{"compound": "trigonal W₂MoSe₂Te₄", "space_group": "P3m1", "system": "neutral tellurium vacancy (site 1 of 4), 36-site supercell, all Δμ = 0 relative to the elemental phases", "method": "r2SCAN+rVV10", "defect formation energy [eV]": 2.61}
{"compound": "rhombohedral calcium lanthanum tantalum oxide Ca₂LaTaO₆", "space_group": "R3̄", "system": "neutral oxygen vacancy, 30-site supercell, all Δμ = 0 relative to the elemental phases", "method": "HSE", "defect formation energy [eV]": 6.62}
{"compound": "monoclinic Sn₂BiSb₃Te₈", "space_group": "Cm", "system": "neutral tin antisite on the tellurium site (site 7 of 8), 42-site supercell, all Δμ = 0 relative to the elemental phases", "method": "SevenNet-0 (machine-learned potential)", "remark": "doubtful: it includes the strain energy of another functional's geometry", "defect formation energy [eV]": 0.74}
{"compound": "monoclinic zinc aluminum zirconium nitride Zn₃Al₂Zr₃N₈", "space_group": "Cm", "system": "neutral zirconium vacancy (site 2 of 2), 32-site supercell, all Δμ = 0 relative to the elemental phases", "method": "r2SCAN+rVV10", "defect formation energy [eV]": 9.89}
{"compound": "rhombohedral intermetallic BaMgAuZn", "space_group": "R3m", "system": "neutral magnesium antisite on the gold site, 32-site supercell, all Δμ = 0 relative to the elemental phases", "method": "r2SCAN+SOC", "remark": "doubtful: it includes the strain energy of another functional's geometry", "defect formation energy [eV]": 1.83}
{"compound": "HfAuIn", "space_group": "I4/mmm", "system": "neutral In-on-Hf antisite, 30-atom cell, from the pure elements", "method": "SG4", "remark": "doubtful: it includes the strain energy of another functional's geometry", "defect formation energy [eV]": 0.96}
{"compound": "MgMnCr4Se8", "space_group": "F-43m", "system": "neutral Mg interstitial, 28-atom cell, from the pure elements", "method": "r²SCAN", "defect formation energy [eV]": 0.23}
{"compound": "tetragonal intermetallic MnIrPtGa", "space_group": "I4̄m2", "system": "neutral gallium vacancy, 32-site supercell, all Δμ = 0 relative to the elemental phases", "method": "r2SCAN+rVV10", "remark": "doubtful: it includes the strain energy of another functional's geometry", "defect formation energy [eV]": 2.89}
{"compound": "AgCr4AlS8", "space_group": "F-43m", "system": "neutral Al-on-Cr antisite, 28-atom cell, from the pure elements", "method": "r2SCAN+rVV10", "remark": "not the ground state", "defect formation energy [eV]": -0.41}
{"compound": "hexagonal vanadium tungsten nitride V₂W₃N₅", "space_group": "P6̄m2", "system": "neutral vanadium antisite on the tungsten site (site 2 of 2), 40-site supercell, all Δμ = 0 relative to the elemental phases", "method": "PET-OMAD-S (machine-learned potential)", "defect formation energy [eV]": -2.71}
{"compound": "cubic intermetallic ZrRh₂Cu", "space_group": "Fm3̄m", "system": "neutral zirconium antisite on the copper site, 32-site supercell, all Δμ = 0 relative to the elemental phases", "method": "PET-MAD-S 1.6 (machine-learned potential)", "defect formation energy [eV]": -1.47}
{"compound": "tetragonal Pb₆SSe₃Te₂", "space_group": "P4mm", "system": "neutral selenium antisite on the tellurium site (site 1 of 2), 24-site supercell, all Δμ = 0 relative to the elemental phases", "method": "MS-PBEl", "remark": "doubtful: it includes the strain energy of another functional's geometry", "defect formation energy [eV]": -0.29}
{"compound": "SrAgIn2", "space_group": "Cmcm", "system": "neutral Ag vacancy, 32-atom cell, from the pure elements", "method": "PET-OMat-S (machine-learned potential)", "defect formation energy [eV]": 0.74}
{"compound": "tetragonal intermetallic Ti₉ZnIn₂", "space_group": "P4/mmm", "system": "neutral titanium vacancy (site 3 of 4), 24-site supercell, all Δμ = 0 relative to the elemental phases", "method": "SevenNet-0 (machine-learned potential)", "defect formation energy [eV]": 1.39}
{"compound": "cubic Ag₃PSe₄", "space_group": "P4̄3n", "system": "neutral interstitial oxygen, 32-site supercell, all Δμ = 0 relative to the elemental phases", "method": "vdW-DF2", "remark": "doubtful: it includes the strain energy of another functional's geometry", "defect formation energy [eV]": 0.82}
{"compound": "HfTa4Nb2C7", "space_group": "P-1", "system": "neutral Hf-on-Nb antisite, 28-atom cell, from the pure elements", "method": "r2SCAN+SOC", "defect formation energy [eV]": -0.98}
{"compound": "orthorhombic cesium rubidium gold phosphide CsRbAuP", "space_group": "Ama2", "system": "neutral interstitial helium, 32-site supercell, all Δμ = 0 relative to the elemental phases", "method": "r²SCAN", "defect formation energy [eV]": 0.57}
{"compound": "BaPtBiO6", "space_group": "P312", "system": "neutral O vacancy, 27-atom cell, from the pure elements", "method": "OFR2", "remark": "doubtful: it includes the strain energy of another functional's geometry", "defect formation energy [eV]": 1.18}
{"compound": "orthorhombic zirconium molybdenum oxide ZrMoO₄", "space_group": "Cmmm", "system": "neutral molybdenum vacancy, 24-site supercell, all Δμ = 0 relative to the elemental phases", "method": "HSE", "remark": "doubtful: it includes the strain energy of another functional's geometry", "defect formation energy [eV]": 2.52}
{"compound": "TiSnS₃Se", "system": "neutral titanium vacancy in a sheet, 36-site supercell, all Δμ = 0 relative to the elemental phases", "method": "GGA-PBEsol", "defect formation energy [eV]": 4.57}
{"compound": "La2Cr2CSi2", "space_group": "I4/mmm", "system": "neutral La vacancy, 35-atom cell, from the pure elements", "method": "MACE-MPA-0 (machine-learned potential)", "defect formation energy [eV]": 2.84}
{"compound": "K2PtCl6-type Rb₂ZrCl₆", "system": "neutral interstitial chlorine, 36-site supercell, all Δμ = 0 relative to the elemental phases", "method": "SevenNet-l3i5 (machine-learned potential)", "defect formation energy [eV]": 0.32}
{"compound": "rhombohedral ordered GaP₀.₈₇₅As₀.₁₂₅", "space_group": "R3", "system": "neutral gallium vacancy (site 4 of 4), 32-site supercell, all Δμ = 0 relative to the elemental phases", "method": "LDA", "remark": "doubtful: it includes the strain energy of another functional's geometry", "defect formation energy [eV]": 2.89}
{"compound": "trigonal ZrMoSeTe₃", "space_group": "P3m1", "system": "neutral molybdenum antisite on the zirconium site, 24-site supercell, all Δμ = 0 relative to the elemental phases", "method": "LDA", "remark": "doubtful: it includes the strain energy of another functional's geometry", "defect formation energy [eV]": 2.42}
{"compound": "Ba3Sc2Sb4", "space_group": "C2/m", "system": "neutral Sb vacancy (3-fold site), 36-atom cell, from the pure elements", "method": "HSE", "remark": "doubtful: it includes the strain energy of another functional's geometry", "defect formation energy [eV]": 3.75}
{"compound": "cubic intermetallic VWMoRu", "space_group": "F4̄3m", "system": "neutral molybdenum vacancy, 32-site supercell, all Δμ = 0 relative to the elemental phases", "method": "PET-MAD-S 1.6 (machine-learned potential)", "defect formation energy [eV]": 2.63}
{"compound": "tetragonal CaMo₂Ge₂C", "space_group": "P4/mmm", "system": "neutral molybdenum vacancy, 24-site supercell, all Δμ = 0 relative to the elemental phases", "method": "GGA-PBEsol", "defect formation energy [eV]": 2.90}
{"compound": "triclinic intermetallic SrZn₃Ga₉", "space_group": "P1̄", "system": "neutral gallium vacancy (next to 10 Ga, 1 Sr and 3 Zn), 26-site supercell, all Δμ = 0 relative to the elemental phases", "method": "WC", "remark": "doubtful: it includes the strain energy of another functional's geometry", "defect formation energy [eV]": 0.51}
{"compound": "monoclinic La₆GeBi₂Te₃", "space_group": "C2/m", "system": "neutral interstitial bismuth, 36-site supercell, all Δμ = 0 relative to the elemental phases", "method": "rev-vdW-DF2", "remark": "doubtful: it includes the strain energy of another functional's geometry", "defect formation energy [eV]": 2.10}
{"compound": "CaLaY2Ru", "space_group": "P4/mmm", "system": "neutral Ca-on-La antisite, 30-atom cell, from the pure elements", "method": "AM05", "remark": "doubtful: it includes the strain energy of another functional's geometry", "defect formation energy [eV]": 0.14}
{"compound": "orthorhombic hafnium vanadium phosphide HfV₂P", "space_group": "Cmcm", "system": "neutral interstitial boron, 24-site supercell, all Δμ = 0 relative to the elemental phases", "method": "PET-OMat-S (machine-learned potential)", "defect formation energy [eV]": -0.21}
{"compound": "tetragonal intermetallic In₄Sn₅", "space_group": "I4/mmm", "system": "neutral tin vacancy (next to 8 In and 4 Sn), In-rich environment, 27 atoms per supercell", "method": "r²SCAN", "defect formation energy [eV]": 0.24}